Computed values

With r2SCAN+rVV10, we obtain for glassy HfLuTaLaOx (Hf:Lu:Ta:La = 67:18:9:6) (remark: a learned potential made the glass) a mean Born charge (Hf) of 4.99 e, a mean Born charge (La) of 4.30 e, a mean Born charge (Lu) of 3.83 e, a mean Born charge (O) of -2.48 e and a mean Born charge (Ta) of 5.66 e.

Calculations on glassy As–Te–Se (40 at.% As, 34 at.% Te and 26 at.% Se) with r2SCAN+rVV10 (remark: a learned potential made the glass) yield a mean Born charge (As) of 1.26 e, a mean Born charge (Se) of -1.30 e and a mean Born charge (Te) of -0.49 e.

With r2SCAN+rVV10, we obtain for glassy SiKBLiOx (Si:K:B:Li = 51:28:16:5) (remark: a learned potential made the glass; the cells have voids) a mean Born charge (B) of 2.04 e, a mean Born charge (K) of 1.16 e, a mean Born charge (Li) of 1.00 e, a mean Born charge (O) of -1.56 e and a mean Born charge (Si) of 3.00 e.

Calculations on amorphous As34Ge29S37 with r2SCAN+rVV10 (remark: a learned potential made the glass) yield a mean Born charge (As) of 0.04 e, a mean Born charge (Ge) of 2.22 e and a mean Born charge (S) of -1.77 e.

With r2SCAN+rVV10, we obtain for glassy Si-Al-O-N (cation ratio Si:Al = 64:36, N/(N+O) = 0.52) (remark: a learned potential made the glass) a mean Born charge (Al) of 2.78 e, a mean Born charge (N) of -2.28 e, a mean Born charge (O) of -1.94 e and a mean Born charge (Si) of 3.20 e.

Calculations on amorphous La60Zr40 oxynitride with 10% N with r2SCAN+rVV10 (remark: a learned potential made the glass) yield a mean Born charge (La) of 4.16 e, a mean Born charge (N) of -3.24 e, a mean Born charge (O) of -2.68 e and a mean Born charge (Zr) of 4.82 e.

With r2SCAN+rVV10, we obtain for glassy PbBaBiOx (Pb:Ba:Bi = 50:35:15) (remark: a learned potential made the glass) a mean Born charge (Ba) of 2.75 e, a mean Born charge (Bi) of 2.97 e, a mean Born charge (O) of -2.44 e and a mean Born charge (Pb) of 2.41 e.

With r2SCAN+rVV10, we obtain for glassy Zr-Si-O-N (cation ratio Zr:Si = 76:24, N/(N+O) = 0.32) (remark: a learned potential made the glass) a mean Born charge (N) of -3.00 e, a mean Born charge (O) of -2.55 e, a mean Born charge (Si) of 3.45 e and a mean Born charge (Zr) of 5.00 e.

With r2SCAN+rVV10, we obtain for amorphous La80Zr13Hf7 oxide (remark: a learned potential made the glass) a mean Born charge (Hf) of 4.79 e, a mean Born charge (La) of 4.11 e, a mean Born charge (O) of -2.67 e and a mean Born charge (Zr) of 4.94 e.

Calculations on glassy Sn-Zn-In-O (cation ratio Sn:Zn:In = 40:36:24) with r2SCAN+rVV10 (remark: a learned potential made the glass) yield a mean Born charge (In) of 3.29 e, a mean Born charge (O) of -2.10 e, a mean Born charge (Sn) of 4.01 e and a mean Born charge (Zn) of 2.19 e.

Calculations on glassy HfZrAlOx (Hf:Zr:Al = 70:20:10) with r2SCAN+rVV10 (remark: a learned potential made the glass) yield a mean Born charge (Al) of 3.00 e, a mean Born charge (Hf) of 4.98 e, a mean Born charge (O) of -2.47 e and a mean Born charge (Zr) of 5.10 e.

With r2SCAN+rVV10, we obtain for amorphous Ta67Ba33 oxide (remark: a learned potential made the glass) a mean Born charge (Ba) of 2.86 e, a mean Born charge (O) of -2.26 e and a mean Born charge (Ta) of 5.34 e.

With r2SCAN+rVV10, we obtain for amorphous Ge30As25Se45 (remark: a learned potential made the glass) a mean Born charge (As) of 0.15 e, a mean Born charge (Ge) of 2.12 e and a mean Born charge (Se) of -1.55 e.

With r2SCAN+rVV10, we obtain for amorphous In80Al11Sn9 oxide (remark: a learned potential made the glass) a mean Born charge (Al) of 2.85 e, a mean Born charge (In) of 3.25 e, a mean Born charge (O) of -2.12 e and a mean Born charge (Sn) of 3.99 e.

With r2SCAN+rVV10, we obtain for glassy TiHfYOx (Ti:Hf:Y = 44:32:24) (remark: a learned potential made the glass) a mean Born charge (Hf) of 5.14 e, a mean Born charge (O) of -2.50 e, a mean Born charge (Ti) of 4.73 e and a mean Born charge (Y) of 4.07 e.

Calculations on glassy Ge–P–Se–S (8 at.% Ge, 7 at.% P, 54 at.% Se and 31 at.% S) with r2SCAN+rVV10 (remark: a learned potential made the glass) yield a mean Born charge (Ge) of 2.37 e, a mean Born charge (P) of 2.03 e, a mean Born charge (S) of -0.73 e and a mean Born charge (Se) of -0.22 e.